DFT results

r2SCAN run on triniobium aluminide (Nb3Al) (space group #223), freestanding 0.72-nm-thick (100)-oriented thin film, 5 atomic layers, both faces Al/Nb-terminated, 300 K, current along the more conductive in-plane <100> axis, by projection on atomic spheres (remark: magnetic here, unlike the bulk, perhaps spuriously; functionals differ widely on its moments) finished: G_layer/G_total (ballistic, layer 1 from the top, Al/Nb) = 24.2 %, layer-resolved ballistic conductance fraction (layer 2 from the top, Nb plane) = 15.4 %, G_layer/G_total (ballistic, layer 3 from the top, Al/Nb) = 20.9 %